First-principles data

Calculations on triclinic HfZrS2Se2 in P1, No. 1 with HSE06 yield a calculated electronic band gap of 1.34 eV.
Calculations on monoclinic SbGaCl6 in C2, No. 5 with GW (G₀W₀@HSE06) yield a calculated minimum direct band gap of 5.205 eV and a median of the energy distribution of optical transitions of 9.165 eV.
Calculations on hexagonal Sr4Li4AsPBi2 in P-6m2, No. 187 with optB88-vdW yield a hole effective mass (harmonic mean over directions) of 0.206 m₀.
With mBEEF, we obtain for monoclinic CoAsO4 in P2/m, No. 10 (remark: doubtful: it includes the strain energy of another functional's geometry) a formation enthalpy of -1.39 eV per atom.